compound  symmetry  system  method  remark  result
zinc-blende gallium arsenide  -  O_{As}–O_{As} complex, charge +2, C2v symmetry, local vibrational mode: the 3rd highest of 6, shared by the defect's O and O  PBEsol at r2SCAN's lattice  -  harmonic frequency calculated in the 64-atom host supercell with one k-point 396 cm⁻¹
clean monoclinic ZrO₂(-111)  -  ordered monolayer of the alcohol C8H18O (R-OH → RO* + H*, R = octyl, H* on a surface anion)  r2SCAN+rVV10 on rev-vdW-DF2 geometries  not checked against measurements; a small difference, which magnifies errors; at one density or more, protons moved, so the layer isn't quite the equation's product  ΔE_rxn per additional molecule for a coverage change from 2.25 to 4.51 nm⁻² (exothermic if negative) -1.7 eV
vacant O site near the interface of the Hf₀.₅Zr₀.₅O₂/SiO₂ stack on the (001) face of Si  -  1.7 Å into the amorphous Hf0.5Zr0.5O2 from interface 2, the first interface of SiO2 with Hf0.5Zr0.5O2, at a site bonded to 3 Hf, Fermi level at the VBM of Si, against O2 molecules  r²SCAN  one site in one model; not checked against measurements  formation energy of the +1 charge state 5.65 eV; formation energy of the 0 charge state 6.03 eV
amorphous In-Ga-Zn oxide (In:Ga:Zn = 1:2:1)  -  O atom (bonded to 3 Ga at 1.87 to 1.96 Å), defect-free, quenched sample 7  r2SCAN with semicore states  such values missed their lab check; a learned potential made the glass  ¹⁷O NMR quadrupolar coupling parameter C_Q 5.99 MHz
cubic carbon (C)  Fd-3m  Al_{C}–Mg_{C} complex, charge 0, spin 1/2, about Cs symmetry, nucleus: Mg with 9 C at 1.82 to 2.09 Å and 1 Al at 2.16 Å, part of the defect, 3.59 Å from the atom with the most spin  r2SCAN on HSE06 geometries  -  ²⁵Mg nuclear quadrupole coupling constant 8.63 MHz; Voronoi atomic spin population ρ 0.008 electrons
an isolated pair of neutral Lu and Pb atoms  -  lowest electronic state found, head-on collision, by centre-of-mass energy  scalar-relativistic ωB97M-V  not checked against measurements  closest-approach distance at 300 eV 1.022 Å; closest-approach distance at 1000 eV 0.777 Å; closest-approach distance at 3000 eV 0.587 Å
O monovacancy near the interface of ZnO(11-20) capped with amorphous Al₂O₃  -  5.3 Å from interface 2 in a-Al₂O₃, coordinated by 3 Al  HSE  one site in one model  integrated spin density in charge state 0 0.00 μ_B; shortest Al···Al separation across the vacancy, charge state 0 2.79 Å
amorphous Ga-Zn-O with Ga:Zn = 1:5  -  12 non-hydroxyl O atoms (those within 4 Å of the defect) at interstitial H (charge +1; as a hydroxyl; nearest metals Zn at 2.4 Å, Ga at 2.5 Å, Zn at 2.6 Å, Ga at 2.6 Å and Zn at 2.8 Å)  r²SCAN  not checked against measurements; a learned potential made the glass; without the cell's charged background, about 0.2 eV higher per unit of positive charge  average initial-state O 1s core-level binding energy shift relative to the same atoms in the defect-free structure 0.14 eV
zinc-blende CdTe  F-43m  In on Cd's site next to interstitial H, charge 0, atom: Te with 3 Cd at 2.81 Å and 1 In at 3.57 Å, 2.5 Å from the defect  r²SCAN  -  Te Bader charge q (ground state) -0.59 e; defect-induced change in the Bader charge on tellurium 0.01 e
hydroxylated β-Ga₂O₃(010) surface with 5.8 terminal and 5.8 bridging OH groups per nm²  -  surface O atom (bonded to 2 Ga, and to Al of the adsorbate; 1.8 Å below the adsorbate-free surface's top heavy atom) beside the adsorbed product of the step O-H* + AlMe2(OiPr) → O-AlMe(OiPr)* + CH4, adsorbate coverage of 0.73 per nm²  HSE06 ΔSCF on r2SCAN+rVV10 geometries  its lab check passed, but had no case like this; the product may have lower forms  O 1s core ionization energy (relative to the vacuum level of the surface with no adsorbate, calibrated using one experimental peak) 535.66 eV; O 1s binding energy shift relative to the substrate peak -0.09 eV
tantalum-doped 2H-MoTe₂ (P63/mmc) at a doping level of 5.4×10²⁰ atoms/cm³ (4.17% Mo-site substitution)  -  layered bulk, neutral dopants in a periodic supercell, undoped r2SCAN+rVV10 lattice parameters, without SOC  TASK on r2SCAN+rVV10 geometries  not checked against measurements; the sampled k-points may miss some valleys  distance of EF below the VB edge (undoped host, equal number of holes, jellium countercharge) 0.131 eV
m-hafnium oxide  -  Si_{Hf}–Sn_{Hf} complex, charge +1, spin 1/2, about C1 symmetry, nucleus: Si with 4 O at 1.64 to 1.67 Å, part of the defect, 2.84 Å from the atom with the most spin  PBEsol on HSE06 geometries  -  Voronoi atomic spin population ρ -0.003 electrons
hydroxylated α-cristobalite SiO₂(101) with 4.9 single silanols per nm²  -  reaction O-La(iPrCp)2* + O3 → O-La(iPrCp)(iPrCpO3)* (oxidant's insertion; following O-H* + La(iPrCp)3 → O-La(iPrCp)2* + iPrCpH; the grafted La is bonded to two O and two OH of the surface), A = 1.63 nm² per surface cell  r2SCAN+rVV10  the reference surface relaxed to a lower form  Bader partial charge of the reacting lanthanum atom at the transition state 2.01 e
amorphous In-Ga-Zn-O (In:Ga:Zn = 2:1:2)  -  O atom (bonded to 2 In and 1 Ga; 2.56 Å from the defect) at interstitial H (charge +1; as a hydroxyl; nearest metals In at 2.5 Å, In at 2.5 Å, In at 2.7 Å, Zn at 3.0 Å and In at 3.3 Å)  HSE06 on r2SCAN geometries  such values missed their lab check; a learned potential made the glass  ¹⁷O NMR quadrupolar coupling parameter C_Q 5.49 MHz
one Cl atom on free-standing monolayer h-BN with a single B vacancy whose 3 rim atoms are replaced by O  -  activated complex for permeation  r2SCAN+rVV10  bonds of the sheet break open  maximum guest harmonic frequency in the rigid-sheet approximation 500 cm⁻¹; harmonic vib. freq. of the guest (2nd highest, frozen host) 359 cm⁻¹
an O vacancy holding one H in amorphous In-Si-Zn oxide (In:Si:Zn = 3:1:2)  -  mean over sites  DD-PBE0  a learned potential made the glass; not checked against measurements; leaves out levels buried in the valence band, so may be too shallow; some of its traps are shallow in r2SCAN, and may ionise in a larger cell  filled Kohn-Sham defect level relative to the conduction band minimum, charge -1 -1.74 eV
amorphous InGaZnO4 (cooled at 3 K/ps)  -  O atom (neighbours Zn at 1.89 Å (which has 5 O), Zn at 1.94 Å (4 O), Zn at 1.99 Å (5 O), Zn at 2.10 Å (5 O)), defect-free, quenched sample 5, 1 eV broadening, energy scale calibrated to ZnO's measured peak  r2SCAN with half a core hole  such values missed their lab check; a learned potential made the glass  onset energy of the oxygen K-edge NEXAFS spectrum at the 0.25 Mb level 532.18 eV; intensity-weighted mean energy of the O K-edge absorption (528–548 eV) 539.07 eV; oxygen K-edge absorption peak energy (1st of 2 peaks) 535.1 eV; position of the 2nd of 2 oxygen K-edge absorption peaks 542.3 eV
CH₂CCHCCH adsorbate on Al/Cu-terminated η2-CuAl(001) slab (axes b < c < a)  -  -  rev-vdW-DF2  -  shortest interfacial C–Al bond, adsorbate C to surface Al 1.99 Å; longest C–H bond in the adsorbed species 1.11 Å; d_max(C-C) within the adsorbate 1.48 Å
IrSi  Pnma  V migration by the vacancy mechanism, on Ir's site, paired with a vacancy of Ir, axes b < a < c  optB86b-vdW on r2SCAN geometries  the same calculation in r2SCAN missed its lab check; an upper bound  extrinsic diffusion activation energy (fixed vacancy concentration) 2.76 eV
near-interface O vacancy in HfO₂/SiO₂/strained Si₀.₇₅Ge₀.₂₅(001) (in-plane lattice constant of Si)  -  1.2 Å into the amorphous SiO2 from interface 1, the upper (001) face of Si0.75Ge0.25 against SiO2, total charge 0, reaction: Si-Si + H2O → Si-OH + H-Si  r2SCAN + harmonic transition-state theory  one path at one site in one model; may include a change elsewhere in the stack; only H's modes are counted, with one too many at the saddle; no tunnelling; not checked against measurements  hydrogen-to-deuterium isotope effect on the forward reaction rate at 125 °C 1.5; hydrogen-to-deuterium isotope effect on the forward reaction rate at 400 °C 1.3; kH/kD for the reverse reaction at 125 °C 0.7; kH/kD for the reverse reaction at 400 °C 0.8
NbSi2  P6222  dissolved Ti, rich limits set by the pure elements or spontaneous vacancies, ignoring other compounds  optB86b-vdW on r2SCAN geometries  not checked against measurements  activation energy for interstitial diffusion at equilibrium under Nb-rich conditions, referenced to the most stable site 4.29 eV; activation energy for interstitial diffusion at equilibrium under Si-rich conditions, referenced to the most stable site 5.88 eV
the aqueous cleavage of the Si-O bond of SiH2(SiH3)-OH (a cluster model of silicon) by water (helped by H3PO4)  -  3 further explicit waters, etchant at 1 mol/L, associative path  ωB97M-V/SMD//B3LYP-D4  this method missed its lab check  electronic energy change on forming the reactant complex from the isolated reactants -31.5 kJ/mol; electronic energy of the first transition state (Si–O bond formation with hydrogen transfer) with respect to the isolated reactants 0.9 kJ/mol; Eel(adduct intermediate) − Eel(separated reactants) -0.6 kJ/mol; E_elec(TS2, Si–O breaking and H transfer) − E_elec(separated reactants) 11.6 kJ/mol; Eel(product complex) − Eel(separated reactants) -34.9 kJ/mol
cubic aluminum antimonide (AlSb)  F-43m  fully relaxed (111)[-1-12] shear deformation  r²SCAN  -  shear stress based on instantaneous area at a shear strain γ of 1.4% 0.38 GPa; shear stress based on instantaneous area at a shear strain γ of 3.5% 0.99 GPa; shear stress based on instantaneous area at a shear strain γ of 7% 2.06 GPa; shear stress based on instantaneous area at a shear strain γ of 10.5% 3.21 GPa; shear stress based on instantaneous area at a shear strain γ of 14% 4.39 GPa; shear stress based on instantaneous area at a shear strain γ of 17.5% 5.58 GPa
near-interface Si dangling bond backed by three O, SiO₂ on Si(001)  -  3.1 Å into the amorphous SiO2 from interface 1, total charge 0, reaction: Si• + HCl → Si-Cl + H  RPBE  one path at one site in one model; not checked against measurements  EIS − E(DB⁰) − E(HCl, gas) 0.21 eV; ETS relative to neutral DB + HCl(g) 0.60 eV; EFS − E(DB⁰) − E(HCl, gas) 0.10 eV; reaction energy from isolated reactants to isolated products -0.07 eV